First-principles data

With r²SCAN, we obtain for TiN [Fm-3m] (under a constant hydrostatic pressure of 8 GPa, in tension along [111], other stresses relaxed, stress and strain counted from the hydrostatic state) (remark: past the first instability in r2SCAN) an enthalpy change ΔH at a tensile strain of 17.5% of 371.8 meV atom⁻¹.